orthorhombic Mg2O3Zn (Cmc2_1) was studied in the study of doping limits (r2SCAN, against HSE06's band edges), where its p-type doping limit above the valence-band top equals 0.21 eV and its n-type doping limit below the conduction-band bottom equals -0.805 eV.
rhombohedral Ga4Sb4TeZn (R3m) was studied in the study of doping limits (r2SCAN, against HSE06's band edges), where its p-type doping limit above the valence-band top equals -0.33 eV and its n-type doping limit below the conduction-band bottom equals 0.28 eV.
Within the study of doping limits (r2SCAN, against HSE06's band edges), AgMg2GaS4 (I-42m) is found to have a p-type doping limit above the valence-band top of 0.83 eV and a n-type doping limit below the conduction-band bottom of 0.84 eV.
zinc telluride was studied in the study of doping limits (r2SCAN+rVV10, against HSE06's band edges), where its p-type doping limit above the valence-band top equals -0.62 eV, its n-type doping limit below the conduction-band bottom equals 0.52 eV and its lower doping limit equals -0.62 eV.
monoclinic Cu2GeS2Te (Cc) was studied in the study of doping limits (r2SCAN+rVV10, against HSE06's band edges), where its p-type doping limit above the valence-band top equals -0.47 eV and its n-type doping limit below the conduction-band bottom equals 0.41 eV.
rhombohedral Ba2O6SrTe (R-3) was studied in the study of doping limits (r2SCAN, against HSE06's band edges), where its p-type doping limit above the valence-band top equals 1.01 eV and its n-type doping limit below the conduction-band bottom equals 1.51 eV.
monoclinic Cu2Ga2SSe3 (C2) was studied in the study of doping limits (r2SCAN, against HSE06's band edges), where its p-type doping limit above the valence-band top equals -0.31 eV, its n-type doping limit below the conduction-band bottom equals 0.50 eV and its lower doping limit equals -0.31 eV.
tetragonal InNaTe2 (I4/mcm) was studied in the study of doping limits (r2SCAN+rVV10, against HSE06's band edges), where its p-type doping limit above the valence-band top equals -0.11 eV and its n-type doping limit below the conduction-band bottom equals 0.16 eV.
orthorhombic GaHgSbTe (Pmn2_1) was studied in the study of doping limits (r2SCAN, against HSE06's band edges), where its p-type doping limit above the valence-band top equals 0.00 eV.
Within the study of doping limits (r2SCAN, against HSE06's band edges), monoclinic Al5Sb3Te3 (Cm) is found to have a p-type doping limit above the valence-band top of 0.73 eV and a n-type doping limit below the conduction-band bottom of 0.30 eV.
orthorhombic rubidium tetracyanoplatinate (Imma) was studied in the study of doping limits (r2SCAN+rVV10, against HSE06's band edges), where its p-type doping limit above the valence-band top equals 2.92 eV.
Within the study of doping limits (r2SCAN+rVV10, against HSE06's band edges), monoclinic Er2Se4Sr (P2/m) is found to have a p-type doping limit above the valence-band top of 0.64 eV and a n-type doping limit below the conduction-band bottom of -0.47 eV.
Within the study of doping limits (r2SCAN, against HSE06's band edges), monoclinic Ca2O6SnTi (P2_1/c) is found to have a p-type doping limit above the valence-band top of 1.55 eV and a n-type doping limit below the conduction-band bottom of 0.06 eV.
Within the study of doping limits (r2SCAN, against HSE06's band edges), rhombohedral KScSe2 (R-3m) is found to have a p-type doping limit above the valence-band top of -0.51 eV and a n-type doping limit below the conduction-band bottom of -0.817 eV.
yttrium gallium garnet (Y3Ga5O12) was studied in the study of doping limits (r2SCAN, against HSE06's band edges), where its p-type doping limit above the valence-band top equals 1.01 eV and its n-type doping limit below the conduction-band bottom equals 0.06 eV.
Within the study of doping limits (r2SCAN, against HSE06's band edges), trigonal LaN4PZn2 (P3_121) is found to have a p-type doping limit above the valence-band top of 0.64 eV and a n-type doping limit below the conduction-band bottom of 0.87 eV.
Within the study of doping limits (r2SCAN+rVV10, against HSE06's band edges), As4Te3Se3 (Cm) is found to have a p-type doping limit above the valence-band top of -0.03 eV.
Within the study of doping limits (r2SCAN, against HSE06's band edges), tetragonal Ga4Sb2SeSn (I-4) is found to have a p-type doping limit above the valence-band top of 0.23 eV and a n-type doping limit below the conduction-band bottom of 0.307 eV.
monoclinic CsCuPtSe5 (P2_1/m) was studied in the study of doping limits (r2SCAN+rVV10, against HSE06's band edges), where its p-type doping limit above the valence-band top equals 0.87 eV and its n-type doping limit below the conduction-band bottom equals 0.95 eV.
monoclinic tin sesquioxide (P2_1/c) was studied in the study of doping limits (r2SCAN+rVV10, against HSE06's band edges), where its p-type doping limit above the valence-band top equals 0.04 eV and its n-type doping limit below the conduction-band bottom equals -0.23 eV.
Within the study of doping limits (r2SCAN, against HSE06's band edges), orthorhombic cadmium metastannate (Pnma) is found to have a p-type doping limit above the valence-band top of 1.67 eV and a n-type doping limit below the conduction-band bottom of -1.39 eV.
Within the study of doping limits (r2SCAN, against HSE06's band edges), orthorhombic BiO4Sc (Cmmm) is found to have a p-type doping limit above the valence-band top of 1.32 eV and a n-type doping limit below the conduction-band bottom of -0.53 eV.
tetragonal AgCdCuSe4Sn (I-4) was studied in the study of doping limits (r2SCAN, against HSE06's band edges), where its p-type doping limit above the valence-band top equals 0.26 eV and its n-type doping limit below the conduction-band bottom equals -0.05 eV.
monoclinic AgTe2Y (C2/m) was studied in the study of doping limits (r2SCAN+rVV10, against HSE06's band edges), where its p-type doping limit above the valence-band top equals -0.02 eV and its n-type doping limit below the conduction-band bottom equals 0.85 eV.